First-principles data

formula	system	functional	remark	energy of the conduction valley at 0.33 of the way from Γ to Z relative to the band edge (undoped host) [eV]	change on doping in the energy of the conduction valley at 0.33 of the way from Γ to Z relative to the band edge [eV]
Si3Ge (P-4m2) with N on 2.08% of the Ge sites (2.5×10²⁰ cm⁻³)	ordered alloy, periodic array of neutral dopants, at the undoped r2SCAN lattice, site symmetry m, no spin-orbit coupling	LAK on r2SCAN geometries	not checked against measurements; another form is close in energy, and other methods may prefer it	0.156	0.051